Calculated properties

* hexagonal CaNi3AgB [P6/mmm]: DFT (r2SCAN) temperature coefficient of resistance (TCR) at 300 K 0.40 % per K, 77 K resistivity 1.5 μΩ-cm, resistivity of a 8 nm nanowire along the most favorable of the three axes at 300 K 13 μΩ-cm, current-weighted MFP at 300 K 16 nm, Drude relaxation time at 300 K 28 fs, electronic contribution to the thermal conductivity at 300 K (Wiedemann–Franz law) 63 W/m·K
* monoclinic ordered NiGe0.25Si0.75 [P2_1/m]: DFT (PBEsol) temperature coefficient of resistance (TCR) at 300 K 0.38 % per K, 77 K resistivity 1.2 μΩ-cm, resistivity of a 8 nm nanowire along the most favorable of the three axes at 300 K 18 μΩ-cm, current-weighted MFP at 300 K 14 nm, Drude relaxation time at 300 K 19 fs, electronic contribution to the thermal conductivity at 300 K (Wiedemann–Franz law) 74 W/m·K
* WRh3 [P63/mmc]: PBEsol with spin–orbit coupling temperature coefficient of resistance (TCR) at 300 K 0.38 % per K, 77 K resistivity 2.5 μΩ-cm, resistivity of a 8 nm nanowire along the most favorable of the three axes at 300 K 24 μΩ-cm, current-weighted MFP at 300 K 6.6 nm, Drude relaxation time at 300 K 12 fs, electronic contribution to the thermal conductivity at 300 K (Wiedemann–Franz law) 36 W/m·K
* tetragonal Sr2Ca2In2N [I4_1/amd]: DFT (r2SCAN) temperature coefficient of resistance (TCR) at 300 K 0.35 % per K, 77 K resistivity 12 μΩ-cm, resistivity of a 8 nm nanowire along the most favorable of the three axes at 300 K 68 μΩ-cm, current-weighted MFP at 300 K 7.8 nm, Drude relaxation time at 300 K 16 fs, electronic contribution to the thermal conductivity at 300 K (Wiedemann–Franz law) 13 W/m·K
* orthorhombic ZrGa2 [Cmmm]: DFT (r2SCAN) temperature coefficient of resistance (TCR) at 300 K 0.36 % per K, 77 K resistivity 3.2 μΩ-cm, resistivity of a 8 nm nanowire along the most favorable of the three axes at 300 K 31 μΩ-cm, current-weighted MFP at 300 K 9.4 nm, Drude relaxation time at 300 K 13 fs, electronic contribution to the thermal conductivity at 300 K (Wiedemann–Franz law) 35 W/m·K
* L12 LaPd3: DFT (r2SCAN) temperature coefficient of resistance (TCR) at 300 K 0.35 % per K, 77 K resistivity 1.6 μΩ-cm, resistivity of a 8 nm nanowire along the most favorable of the three axes at 300 K 18 μΩ-cm, current-weighted MFP at 300 K 25 nm, Drude relaxation time at 300 K 29 fs, electronic contribution to the thermal conductivity at 300 K (Wiedemann–Franz law) 93 W/m·K
* tetragonal LaNi2GeAs [P4/nmm]: DFT (r2SCAN) temperature coefficient of resistance (TCR) at 300 K 0.35 % per K, 77 K resistivity 4.6 μΩ-cm, resistivity of a 8 nm nanowire along the most favorable of the three axes at 300 K 37 μΩ-cm, current-weighted MFP at 300 K 6.4 nm, Drude relaxation time at 300 K 9.9 fs, electronic contribution to the thermal conductivity at 300 K (Wiedemann–Franz law) 29 W/m·K
* BaSrPdAg [Amm2]: DFT (r2SCAN) temperature coefficient of resistance (TCR) at 300 K 0.34 % per K, 77 K resistivity 4.2 μΩ-cm, resistivity of a 8 nm nanowire along the most favorable of the three axes at 300 K 29 μΩ-cm, current-weighted MFP at 300 K 13 nm, Drude relaxation time at 300 K 21 fs, electronic contribution to the thermal conductivity at 300 K (Wiedemann–Franz law) 39 W/m·K